DFT results

| formula | space group | case | theory | remark | result | lab value |
|---|---|---|---|---|---|---|
| Zn7S4Se3 | R3m, no. 160 | - | PET-OMat-S (machine-learned potential) | - | bulk modulus 62 GPa | - |
| marcasite-type FeSe2 | Pnnm | +3% uniaxial strain along [001] | GW (G0W0@PBE) | doubtful | calculated bandgap energy 0.50 eV | unstrained FeSe2 (orthorhombic, Pnnm): band gap = 1.0 eV |
| Al2Ga6P7As | P3m1, no. 156 | - | LDA | doubtful | average electron effective mass 0.28 mₑ | - |
| iridium ruthenium chloride (IrRuCl6) | - | free-standing 2D crystal, +2% uniaxial strain along a shortest lattice vector, other dimensions held | GGA-PBEsol | - | average nearest-neighbor distance 2.337 angstrom; out-of-plane distance between the outermost atoms 2.592 angstrom; minimum first-shell distance around Ir 2.336 angstrom; maximum first-shell bond length around iridium 2.338 angstrom | - |
| scheelite-type TcAgO4 | - | +3% uniaxial strain along [001], other dimensions held | GGA-PBE | doubtful | direction-averaged hole mass mh (harmonic mean) 2.426 mₑ | - |
| CaZnO2 | C2/m | - | rigid-ion Morse (force field) | - | volume 11.6 Å³/atom | - |
| PtAu intermetallic | P-6m2, no. 187 | - | GGA-PBEsol | - | longitudinal sound speed in the polycrystalline material 3.851 km/s; vt (polycrystal) 1.673 km/s; θD^el 223.3 K | - |
| HgZnSTe | R3m | - | PET-OMat-S (machine-learned potential) | - | formation energy -0.28 eV/atom | - |